Within r2SCAN+rVV10, nickel on the arsenic site (NiAs) in tetragonal Cu3AsS4 (substitution level 1/5) is found to have a substitution energy of -0.3 eV.

Chromium on the tungsten site (CrW) in WZn6 (Fm-3m, No. 225) (substitution level 1/4) was studied in PET-OMat-S (machine-learned potential), where its substitution energy equals -0.1 eV.

Within r2SCAN, indium on the zinc site (InZn) in ZnSiN2 (I-42d, No. 122) (substitution level 1/8) is found to have a substitution energy of 3.2 eV.

Within MACE-MPA-0+D3(BJ) (machine-learned potential), phosphorus on the sulfur site (PS) (site 2 of 3) in Zn6S3Se2Te (Cm, No. 8) (substitution level 1/9) is found to have a substitution energy of 1.5 eV.

Within PBEsol, ruthenium on the iridium site (RuIr) in Sc2IrAg (P4/mmm, No. 123) (substitution level 1/8) is found to have a substitution energy of 0.8 eV.

Beryllium on the silicon site (BeSi) in akimotoite (MgSiO3) (R-3, No. 148) (substitution level 1/14) was studied in PBEsol, where its substitution energy equals 6.1 eV.

Phosphorus on the nitrogen site (PN) in ZnTiN2 (I-42d, No. 122) (substitution level 1/16) was studied in PET-OMat-S (machine-learned potential), where its substitution energy equals 1.9 eV.

S substituting for Te (next to 2 Cd and 2 Mg) in MgCd3Te4 (Amm2) (1 in 16) was studied in AM05 (remark: doubtful: it includes the strain energy of another functional's geometry), where its substitution energy equals -0.4 eV.

In substituting for Nb (site 2 of 2) in NbSe2 (P63/mmc) (1 in 12) was studied in SevenNet-l3i5 (machine-learned potential) (remark: doubtful: it includes the strain energy of another functional's geometry), where its substitution energy equals 2.2 eV.

Lead on the gallium site (PbGa) (site 1 of 6) in InGa6P7 (R3m, No. 160) (substitution level 1/18) was studied in PBEsol (remark: doubtful: it relaxed to a cell whose proportions differ from the given one's by over 8%), where its substitution energy equals 2.2 eV.

O substituting for Se in 2H-TaSe2 (P63/mmc) (1 in 16) was studied in HSE06+D3(BJ), where its substitution energy equals -1.8 eV.

Cr substituting for V in V2GaC (P63/mmc) (1 in 16) was studied in PBEsol, where its substitution energy equals 0.8 eV.